First-principles data

Compound & Functional & Remark & ΔG of adsorption at 200 °C and a pressure of 10 Pa, harmonic adsorbate model [eV] & ΔG of adsorption at 300 °C and a pressure of 10 Pa, harmonic adsorbate model [eV] & ΔG of adsorption at 400 °C and a pressure of 10 Pa, harmonic adsorbate model [eV] \\
\hline
CH$_3$ adsorbed on the Mo (321) facet & rev-vdW-DF2 & this method missed its lab check on binding energies & -1.62 & -1.39 & -1.15 \\
cyclo[CH$_2$CH$_2$CH$_2$CH$_2$CH$_2$]/tetragonal MoSi$_2$(112) (Si-terminated) & optB88-vdW//rev-vdW-DF2 & the same calculation in rev-vdW-DF2 missed its lab check on binding energies & 0.63 & 0.85 & 1.08 \\
C$_2$H$_2$ adsorbed on the Ru (10$\bar{1}$1) facet & rev-vdW-DF2 & this method missed its lab check on binding energies & -2.19 & -1.94 & -1.68 \\